Computed values

Cu3GaS4 (space group I-42m) was studied in DFT-r2SCAN, where its energy width ΔE of the transparent range above the lowest plasmon resonance equals 0.43 eV, its spectral bandwidth of optical hyperbolicity equals 0.00 eV, its CIE 1976 a,b chroma equals 19, its L* value equals 30, its red–green coordinate a* equals 16 and its CIE b* equals -9.